## rhombohedral CoF6In (R-3)
r2SCAN-L results
remark: doubtful: the run may have ended in a false, metastable or unconverged electronic or spin state
DOS near EF (about ±0.4 eV): 0.370 states/eV per atom
spin polarisation in the vicinity of the Fermi level: -92.06 %

## monoclinic BeS2Zn (Cm)
HISS results
effective mass of electrons: 0.39 mₑ

## monoclinic Cu3SSbTe3 (Cm)
DFT-PBEsol results
DOS near EF (about ±0.4 eV): 0.424 states/eV per atom
mixing enthalpy with respect to I-42m Cu3SbS4 and I-42m Cu3SbTe4: 13.44 meV atom⁻¹

## orthorhombic BrCl2INb (Immm), neutral interstitial Cu atom (Cu_i), periodic cell with 30 atoms
BEEF-vdW results
net μ_spin per cell: 0.998 Bohr magnetons
max. atomic spin moment ms: 0.238 Bohr magnetons

## monoclinic Au2In2Sn (P2_1/m), (010)-oriented surface, 7.1 Å thick layer
DFT-r2SCAN results
average nearest-neighbor distance ⟨dNN⟩: 2.784 Å
geometric slab thickness excluding atomic radii: 5.179 Å
minimum nearest-neighbour distance: 2.711 Å

## Ba2S3Y, slab model of the (010) surface, slab thickness of about 13 Å, indexed in the ordered cell, S atoms nearest the surface replaced with Te
SOGGA results
workfunction: 3.36 eV

## cubic Fe2Mg (Fd-3m), neutral Fe-on-Mg antisite defect (Fe_Mg), periodic cell with 24 atoms
DFT-r2SCAN results
DOS near EF (about ±0.4 eV): 0.769 states/eV per atom
spin polarisation in the vicinity of the Fermi level: -56.68 %
net μ_spin per cell: 43.9 Bohr magnetons
max. atomic spin moment ms: 3.111 Bohr magnetons

## orthorhombic Al6Co5Fe (Cmmm)
DFT-r2SCAN results
DOS near EF (about ±0.4 eV): 0.278 states/eV per atom

## monoclinic AlZn7 (C2/m)
MS-PBEl results
DOS near EF (about ±0.4 eV): 0.319 states/eV per atom

## Mg4Hf3ZrNi8 (I4/mmm)
PET-OMat-S (machine-learned potential) results
average volume per atom: 15.1 Å³ per atom

## CuBS2 (I-42d), Pb substituting for Cu, 1 in 8
r2SCAN+rVV10 results
substitution energy E_sub: 4.66 eV

## monoclinic AsCl3Zn3 (Pm), neutral missing Zn atom (V_Zn) (site 2 of 3), periodic cell with 28 atoms
GW (G₀W₀@HSE06) results
computed widest DOS gap near the Fermi level EF: 2.973 eV
computed gap between the highest occupied and lowest unoccupied levels: 2.973 eV